Formula; Symmetry; System; Theory; Remark; Result
MgMnF4; Cmmm; uniaxial strain ∥ [010]: +2%; PBE; -; magnetization M 0.83 μB per atom
BN; -; sheet, +2.4% biaxial strain in its plane; GFN1-xTB (tight binding); -; calculated minimum direct band gap 4.017 eV
MoSSe; P-6m2; P-6m2 ordering, 35% unlike pairs; r2SCAN+D3(BJ); -; cell volume per atom 19.1 Å³ per atom
WTeO6; P4mm; -; PBEsol; doubtful; smallest separation between any tungsten atom and another atom 1.767 Å
MoCo2Al; P4/mmm; on the lattice of TiCo2Al; r2SCAN; -; "C12 103.7 GPa; C13 191.8 GPa; C33 334.1 GPa; C44 131.4 GPa; largest atomic spin magnetic moment 1.334 Bohr magnetons; Voigt-Reuss-Hill Poisson ratio ν_VRH 0.301"
Si2CO6; C222; -; PBEsol; -; "length of lattice vector a 4.900 Å; unit cell dimension b 8.133 Å; lattice parameter c 5.261 Å; crystal density 2.601 g/cc; mean NN distance 1.482 Å"
ordered Tl2CTe0.5Se0.5; R3m; -; PBE+D3(BJ); -; calculated bandgap energy 0.00 eV
HfNbN2; P-6m2; at 5 GPa; r2SCAN; -; "average DOS within approximately ±0.2 eV of the Fermi level 0.330 states/eV per atom; average Fermi velocity 4.767 10⁵ m/s"